Calculated properties

## layered hexagonal (held flat) Al0.75Sc0.25N with La on 8.33% of the cation sites, clamped to the wurtzite phase's (0001) plane at 0% biaxial strain, one quasi-random Al32Sc12La4N48 cell
r2SCAN+rVV10 results
average effective coordination number of N: 3.2
mean bond length at N sites: 1.892 Å

## magnesium- and zirconium-codoped wurtzite GaN, with 8.33% and 8.33% of cation sites occupied, respectively, (0001)-oriented film at 0% biaxial strain, single Ga40Mg4Zr4N48 special quasirandom structure
r2SCAN+rVV10 results
average effective coordination number of N: 3.9
mean bond length at N sites: 1.966 Å

## B-doped wurtzite Al0.67Sc0.33N with B on 8.33% of cation sites, (0001)-oriented film at +3% biaxial strain, single Al28Sc16B4N48 special quasirandom structure
r2SCAN+rVV10 results
average effective coordination number of N: 3.2
mean bond length at N sites: 1.866 Å

## NaCl-type GaN with 12.5% Li and 12.5% Nb substitution on the cation sublattice, zero external stress, random alloy modelled by one Ga36Li6Nb6N48 SQS
r2SCAN+rVV10 results
average effective coordination number of N: 5.6
mean bond length at N sites: 2.108 Å

## magnesium- and titanium-codoped wurtzite AlN, with 8.33% and 8.33% of cation sites occupied, respectively, (0001)-oriented film at +1% biaxial strain, single Al40Mg4Ti4N48 special quasirandom structure
r2SCAN+rVV10 results
average effective coordination number of N: 3.9
mean bond length at N sites: 1.910 Å

## zinc- and tantalum-codoped wurtzite GaN, with 33.3% and 16.7% of cation sites occupied, respectively, zero external stress, random alloy modelled by one Ga24Zn16Ta8N48 SQS
r2SCAN+rVV10 results
average effective coordination number of N: 3.9
mean bond length at N sites: 1.972 Å

## NaCl-type GaN with 25% Zn and 25% Zr substitution on the cation sublattice, zero external stress, random alloy modelled by one Ga24Zn12Zr12N48 SQS
r2SCAN+rVV10 results
average effective coordination number of N: 5.6
mean bond length at N sites: 2.162 Å

## B3-type Al0.75Sc0.25N with Gd at 12.5% cation-site occupancy, zero external stress, random alloy modelled by one Al30Sc12Gd6N48 SQS
r2SCAN+rVV10 results
average effective coordination number of N: 3.7
mean bond length at N sites: 1.968 Å

## NaCl-type AlN with 25% Mg and 12.5% Ta substitution on the cation sublattice, zero external stress, random alloy modelled by one Al30Mg12Ta6N48 SQS
r2SCAN+rVV10 results
average effective coordination number of N: 5.7
mean bond length at N sites: 2.072 Å

## w-Al0.75Sc0.25N with 6.25% Si and 2.08% compensating vacancies on the cation sublattice, (0001)-oriented film at 0% biaxial strain, single Al32Sc12Si3N48 special quasirandom structure
r2SCAN+rVV10 results
average effective coordination number of N: 3.6
mean bond length at N sites: 1.912 Å

## rock salt-type Al0.67Sc0.33N:Lu (8.33% of cations), zero external stress, random alloy modelled by one Al28Sc16Lu4N48 SQS
r2SCAN+rVV10 results
average effective coordination number of N: 5.7
mean bond length at N sites: 2.123 Å

## B3-type GaN with cation-site occupancies of 12.5% Mg and 12.5% Si, zero external stress, random alloy modelled by one Ga36Mg6Si6N48 SQS
r2SCAN+rVV10 results
average effective coordination number of N: 3.8
mean bond length at N sites: 1.916 Å

## B3-type Al0.67Sc0.33N with Ga at 33.3% cation-site occupancy, zero external stress, random alloy modelled by one Sc16Al16Ga16N48 SQS
r2SCAN+rVV10 results
average effective coordination number of N: 3.9
mean bond length at N sites: 1.970 Å

## wurtzite AlN with Zn on 16.7% of the cation sites and Zr on 16.7% of the cation sites, (0001) film at 0% biaxial strain, one quasi-random Al32Zn8Zr8N48 cell
r2SCAN+rVV10 results
average effective coordination number of N: 3.8
mean bond length at N sites: 1.938 Å

## wurtzite AlN with Mg on 16.7% of the cation sites and Si on 16.7% of the cation sites, (0001) film at -1% biaxial strain, one quasi-random Al32Mg8Si8N48 cell
r2SCAN+rVV10 results
average effective coordination number of N: 3.7
mean bond length at N sites: 1.862 Å

## layered hexagonal (held flat) GaN with Zn on 16.7% of the cation sites and Nb on 8.33% of the cation sites, stress-free, one quasi-random Ga36Zn8Nb4N48 cell
r2SCAN+rVV10 results
average effective coordination number of N: 3.7
mean bond length at N sites: 1.966 Å

## NaCl-type GaN with 16.7% Mg and 16.7% Zr substitution on the cation sublattice, zero external stress, random alloy modelled by one Ga32Mg8Zr8N48 SQS
r2SCAN+rVV10 results
average effective coordination number of N: 5.8
mean bond length at N sites: 2.148 Å

## beryllium- and zirconium-codoped wurtzite AlN, with 12.5% and 12.5% of cation sites occupied, respectively, zero external stress, random alloy modelled by one Al36Be6Zr6N48 SQS
r2SCAN+rVV10 results
average effective coordination number of N: 3.9
mean bond length at N sites: 1.899 Å

## Mg-Ta co-doped h-BN-like AlN (8.33% Mg, 4.17% Ta of cation sites), constrained to be planar, zero external stress, random alloy modelled by one Al42Mg4Ta2N48 SQS
r2SCAN+rVV10 results
average effective coordination number of N: 4.6
mean bond length at N sites: 1.961 Å

## B3-type Al0.83Sc0.17N with Ga at 33.3% cation-site occupancy, zero external stress, random alloy modelled by one Al24Ga16Sc8N48 SQS
r2SCAN+rVV10 results
average effective coordination number of N: 3.9
mean bond length at N sites: 1.937 Å

## Al0.83Sc0.17N, layered hexagonal, buckling suppressed by constraint, La dopant on 8.33% of cation sites, zero external stress, random alloy modelled by one Al36Sc8La4N48 SQS
r2SCAN+rVV10 results
average effective coordination number of N: 4.2
mean bond length at N sites: 1.996 Å

## Gd-doped wurtzite Al0.67Sc0.33N with Gd on 2.08% of cation sites, zero external stress, random alloy modelled by one Al31Sc16GdN48 SQS
r2SCAN+rVV10 results
average effective coordination number of N: 3.8
mean bond length at N sites: 1.953 Å

## wurtzite Al0.75Sc0.25N:Be (12.5% of cation sites) with compensating N vacancies (4.17% of N sites), zero external stress, random alloy modelled by one Al30Sc12Be6N46 SQS
r2SCAN+rVV10 results
average effective coordination number of N: 3.7
mean bond length at N sites: 1.896 Å

## wurtzite GaN with Zn on 8.33% of the cation sites and Sn on 8.33% of the cation sites, stress-free, one quasi-random Ga40Zn4Sn4N48 cell
r2SCAN+rVV10 results
average effective coordination number of N: 4.0
mean bond length at N sites: 1.961 Å